the gas-phase dissociation YCl3(C2H4) → YCl2(C2H4) + Cl | CCSD(T)//ωB97X-D3(BJ) (remark: not checked against measurements) | bond dissociation energy at 0 K 4.91 eV
dissociation of NbOF2 into NbOF and F in the gas phase | CCSD(T)//ωB97X-D3(BJ) (remark: not checked against measurements; some of this molecule's thresholds have a large triples correction) | bond dissociation energy at 0 K 6.43 eV
the gas-phase dissociation W(CO)4(NCMe) → W(CO)4 + MeCN, NCMe: acetonitrile | r2SCAN-D4//ωB97X-D3(BJ) (remark: not checked against measurements) | bond dissociation energy at 0 K 1.71 eV
the gas-phase dissociation Rh(CO)2 → Rh(CO) + CO | B2GP-PLYP-D3(BJ)//ωB97X-D3(BJ) (remark: not checked against measurements) | bond dissociation energy at 0 K 1.61 eV
gas-phase dissociation BMe3(NH3) → BMe3 + NH3 | PBE0-D3(BJ)//ωB97X-D3(BJ) (remark: not checked against measurements) | bond dissociation energy at 0 K 0.57 eV
gas-phase dissociation W(vinyl)Cl5 → W(vinyl)Cl4 + Cl | PBE0-D3(BJ)//ωB97X-D3(BJ) (remark: not checked against measurements) | bond dissociation energy at 0 K 1.94 eV
dissociation of HfCl2I into HfCl2 and I in the gas phase | B2GP-PLYP-D3(BJ)//ωB97X-D3(BJ) (remark: not checked against measurements; includes a large, rough spin-orbit shift; spin-contaminated) | bond dissociation energy at 0 K 3.79 eV
gas-phase dissociation NEt3 → NEt2 + C2H5, parent molecule: triethylamine | CCSD(T)//ωB97X-D3(BJ) (remark: not checked against measurements) | bond dissociation energy at 0 K 3.18 eV
gas-phase reaction Li(allyl) → Li + allyl | r2SCAN-D4//ωB97X-D3(BJ) (remark: not checked against measurements) | bond dissociation energy at 0 K 1.97 eV
gas-phase dissociation Hmmp → CH3OCH2C(CH3)OH + CH3, parent molecule: 1-methoxy-2-methyl-2-propanol | CCSD(T)//ωB97X-D3(BJ) (remark: not checked against measurements) | bond dissociation energy at 0 K 3.66 eV
gas-phase dissociation WCl5(OMe2) → WCl5 + Me2O | r2SCAN-D4//ωB97X-D3(BJ) (remark: not checked against measurements) | bond dissociation energy at 0 K 0.79 eV
reaction CdH(g) → Cd(g) + H(g) | ωB97M-V//ωB97X-D3(BJ) (remark: not checked against measurements) | bond dissociation energy at 0 K 0.82 eV
gas-phase dissociation nPrCOOH → CH3CH2CHC(O)OH + H, parent molecule: butyric acid | CCSD(T)//ωB97X-D3(BJ) (remark: not checked against measurements) | bond dissociation energy at 0 K 4.00 eV
cleavage of the CF2–CHF bond in gas-phase C2HF3, parent molecule: trifluoroethylene | r2SCAN-D4//ωB97X-D3(BJ) (remark: not checked against measurements) | bond dissociation energy at 0 K 4.83 eV
the gas-phase dissociation Si(O)HBr → SiOBr + H | PBE0-D3(BJ)//ωB97X-D3(BJ) (remark: not checked against measurements) | bond dissociation energy at 0 K 3.30 eV
cleavage of the HfCl2–NH3 bond in gas-phase HfCl2(NH3) | ωB97M-V//ωB97X-D3(BJ) (remark: not checked against measurements; spin-contaminated) | bond dissociation energy at 0 K 0.76 eV
the gas-phase dissociation SnMe3(SiH3) → SnMe2(SiH3) + CH3 | PBE0-D3(BJ)//ωB97X-D3(BJ) (remark: not checked against measurements) | bond dissociation energy at 0 K 2.81 eV
gas-phase dissociation ZrCpMe3 → ZrCpMe2 + CH3 | r2SCAN-D4//ωB97X-D3(BJ) (remark: not checked against measurements) | bond dissociation energy at 0 K 2.88 eV
gas-phase dissociation tBu → Me2C=CH2 + H, parent molecule: tert-butyl radical | PBE0-D3(BJ)//ωB97X-D3(BJ) (remark: not checked against measurements) | bond dissociation energy at 0 K 1.65 eV
dissociation of SCl3 into SCl2 and Cl in the gas phase | PBE0-D3(BJ)//ωB97X-D3(BJ) (remark: not checked against measurements) | bond dissociation energy at 0 K 0.96 eV
dissociation of AlOF into AlF and O in the gas phase | PBE0-D3(BJ)//ωB97X-D3(BJ) (remark: not checked against measurements) | bond dissociation energy at 0 K 3.96 eV
gas-phase dissociation n-C5H12 → CH3CH2CHCH2CH3 + H, parent molecule: pentane | r2SCAN-D4//ωB97X-D3(BJ) (remark: not checked against measurements) | bond dissociation energy at 0 K 3.92 eV
gas-phase dissociation SnEt3Cl → SnEt2Cl + C2H5 | ωB97M-V//ωB97X-D3(BJ) (remark: not checked against measurements) | bond dissociation energy at 0 K 2.74 eV
cleavage of the IrBr–CO bond in gas-phase IrBr(CO) | CCSD(T)//ωB97X-D3(BJ) (remark: not checked against measurements) | bond dissociation energy at 0 K 2.48 eV